Formula	Symmetry	Case	Theory	Remark	Elastic Debye temperature [K]
CdZr₃N	#63	-	GGA-PBEsol	-	388.7
ordered Ba₀.₂₅Sr₀.₇₅S	#123	-	r²SCAN	-	312.1
ZrTiPd2Si2	P-4m2	-	GGA-PBEsol	-	398.1
V4Ni	Fmmm	at 12 GPa	GGA-PBEsol	-	433.5
TiRhCo₂	#123	-	GGA-PBEsol	-	528.1
ordered Si₀.₅Sn₀.₅	#115	-	r²SCAN	-	325.9
MnRhNiAl	Pmmm	-	LDA	-	435.7
Ag₄Au₅Pd	#10	-	GGA-PBEsol	-	204.9
CsScTe2	Ama2	on the lattice of CsAlTe2	GGA-PBEsol	-	94.27
CrTa₄ZrB₆	#10	-	GGA-PBEsol	-	542.1
CaGe2S3	P-3m1	-	r²SCAN	-	418.4
Rb₂K₂HgP₂	#166	-	GGA-PBEsol	-	158.3
NaVO₂	#13	-	SevenNet-0 (machine-learned potential)	-	529.2
ordered Sn₀.₂Ge₀.₂Si₀.₆	#12	-	MACE-MPA-0 (machine-learned potential)	-	341.6
Ca2Ni2Cu	Immm	-	r²SCAN	-	330.0
ordered K₀.₂₅Cs₀.₇₅I	#65	-	r²SCAN	-	100.7
Ti₂Cu₃Ru	#65	-	GGA-PBEsol	-	379.7
LaZr₂Pb	#63	at the lattice parameters of LaZr₂Sn	r²SCAN	-	217.6
D022-Mn3Ga	I4/mmm	-	MACE-MPA-0 (machine-learned potential)	not the ground state; doubtful: it relaxed to a cell whose proportions differ from the given one's by over 8%	383.7
AgCdPS₄	#82	-	LDA	-	216.0
Nb2Rh2GaBi	I-42d	-	GGA-PBEsol	-	314.9
CaSnC₂O₆	#148	-	LDA	-	380.9
Cu₇Ag	#225	at the lattice parameters of Pd₇Ag	r²SCAN	doubtful	245.9
ZrNb₄	#12	-	r²SCAN	-	202.7